According to r²SCAN+U, InCr2F6 in C2 has a magnetic moment per atom of 0.00 Bohr magnetons per atom.
At the r²SCAN+rVV10 level, Na3ThPu2Se6 in C2/m shows a magnetic moment per atom of 0.92 Bohr magnetons per atom.
According to r²SCAN, starovaite (KCu5V3O13) has a magnetic moment per atom of 0.00 Bohr magnetons per atom.
At the r²SCAN level, ZrCoC in P-62m shows a magnetic moment per atom of 0.00 Bohr magnetons per atom.
According to r²SCAN, Y3RuSn3 in C2/m has a magnetic moment per atom of 0.05 Bohr magnetons per atom.
At the r²SCAN+U+rVV10 level, BaMnH2Cl8 in C2/m shows a magnetic moment per atom of 0.00 Bohr magnetons per atom.
According to r²SCAN+U+rVV10, CsAg2CrCl8 in P-1 has a magnetic moment per atom of 0.00 Bohr magnetons per atom.
At the r²SCAN+U level, LiFeInF6 in P4_2nm shows a magnetic moment per atom of 0.00 Bohr magnetons per atom.
At the r²SCAN+rVV10 level, Yb3Cu2O4Br2 in I4/mmm shows a magnetic moment per atom of 0.09 Bohr magnetons per atom.
According to r²SCAN, La2FePt3As4 in P-4m2 has a magnetic moment per atom of 0.00 Bohr magnetons per atom.
At the r²SCAN level, Ti5RhPd4 in P4/mmm shows a magnetic moment per atom of 0.00 Bohr magnetons per atom.
According to r²SCAN+rVV10, C30H28Cu2N6O12 in P-1 has a magnetic moment per atom of 0.00 Bohr magnetons per atom.